Crystal; Space group; Case; Functional; Result
rhombohedral InAl3O6; R3, No. 146; neutral In vacancy defect (Vac(In)), 40-atom cell, from the pure elements; DFT-PBEsol; E_form 7.8 eV
tetragonal Mg2SnSiN4; I-4, No. 82; -; PET-MAD-S 1.6+D3(BJ) (machine-learned potential); "single-crystal elastic constant C44 137.0 GPa; isotropic Poisson ratio (VRH) 0.264; polycrystalline longitudinal elastic wave velocity v_l 7.889 km s⁻¹; polycrystalline transverse sound velocity 4.469 km s⁻¹; Debye temperature from elastic constants 644.9 K"
tetragonal In2AsN; P-4m2, No. 115; -; BLYP; "highest zone-center phonon frequency of the computed cell 366.9 cm-1; alloy formation enthalpy from the F-43m parent compounds InAs and InN 200.0 meV per atom"
spinel Sn3N4; Fd-3m, No. 227; neutral Sn vacancy defect (Vac(Sn)) (4-fold site), 28-atom cell, Sn-rich; SevenNet-0 (machine-learned potential); E_form 7.5 eV